We ran revTPSS on L12 ZrRh3 (Pm-3m) and found that its elastic modulus C33 is 360 GPa, its elastic modulus C44 is 166 GPa and its elastic modulus C66 is 166 GPa.